Task: estimate the r2SCAN+rVV10 result for H2S over fluorinated c-Y2O3(111) (bixbyite, 9.3 F per nm²) (adsorbed without dissociation, 0.52/nm²) (remark: one of several forms of this termination; at best metastable, as a reacted form is lower in r2SCAN+rVV10).
Answer: d_min(S_ads-Y_surf) 3.02 Å and largest Δr(S–H) upon adsorption 0.004 Å